Simulation summary

Calculations on Cr substituting for Fe in FeZrBr6 in C2/m (1 in 4) with rVV10 (remark: doubtful) yield a total spin moment per cell of 0.258 Bohr magnetons and a max. atomic spin moment ms of 3.414 Bohr magnetons.
Calculations on Ga2Cu3Au6 in P-1 with r²SCAN yield a unit-cell edge length a of 4.923 Å, a lattice parameter b of 6.157 Å and a unit cell dimension c of 6.518 Å.
With r2SCAN+rVV10, we obtain for InTi3 in I4/mmm an electronic density of states near the Fermi level (within about 0.2 eV) of 0.803 states/eV per atom and an average Fermi velocity of 2.703 10⁵ m/s.
With HSE, we obtain for a neutral vacant scandium site (Va_Sc) in Pt9Sc2Y in P4/mmm (24-atom cell) an electronic density of states near the Fermi level (within about 0.4 eV) of 0.623 states/eV per atom.
Calculations on a (110)-oriented Sc5GeS4 surface in I4/m (11.7 Å film) with WC yield a work function φ of 2.80 eV.
With r²SCAN, we obtain for a neutral Cu vacancy in CuGaCl2I2 in P1 (36-atom cell) (remark: doubtful) a total spin moment per cell of 1 Bohr magnetons.
With GGA-PBEsol, we obtain for a (11-20)-oriented TlYSeTe surface in P-6m2 (4.2 Å film) an electron affinity of 3.28 eV.
With GGA-PBEsol, we obtain for a cadmium substitutional on magnesium (Cd_Mg) (next to 6 Ga and 6 Mg) in GaMg2 in P-62m (1 in 24) a substitutional energy of -0.04 eV.
With HSE12, we obtain for the (100) surface of MgS in P42/mnm (10.2 Å film) a calculated energy band gap of 4.92 eV.
Calculations on the neutral nitrogen self-interstitial (N_i) in VCa2N3 in Cmc2_1 (36-atom cell) with r2SCAN+rVV10 yield a total spin moment per cell of 1 Bohr magnetons and a max. atomic spin moment ms of 0.258 Bohr magnetons.
With HSE, we obtain for a (0001)-oriented Pd surface in R-3m (13.6 Å film) (remark: doubtful: it includes the strain energy of another functional's geometry) a surface formation energy of 1.21 J/m^2. In experiments on Pd (fcc, Fm-3m), the mean surface energy is 2.1 J/m².
Calculations on the (100) surface of Co2Ge3O8 in C2/m (4.8 Å film) with HSE yield an electron affinity of 2.45 eV.
Calculations on a neutral P interstitial in In7N2PAs4 in Imm2 (28-atom cell) with GGA-PBEsol (remark: doubtful: the moment doesn't fit the electron count, so bands are partly filled on this k-mesh) yield a total spin moment per cell of 0.877 Bohr magnetons and a max. atomic spin moment ms of 0.113 Bohr magnetons.
With r²SCAN, we obtain for a neutral yttrium-on-bismuth antisite (Y_Bi) in BiYK2S4 in P2/m (32-atom cell) a mean outward displacement of first-shell atoms from the defect site of -0.065 Å and a max. displacement of host atoms of 0.067 Å.
With GGA-PBEsol, we obtain for a tellurium substitutional on phosphorus (Te_P) in Pt5TiP in P4/mmm (1 in 4) a substitutional energy of 2.75 eV.
Calculations on a (010)-oriented HgCsFCl2 surface in P2_1/m (4.5 Å film) with MS-B86bl (remark: doubtful: the cells may differ in a second way, such as a distortion that only some of them made, so their differences needn't come from the stated change) yield an E_vac − E_VBM of 6.36 eV.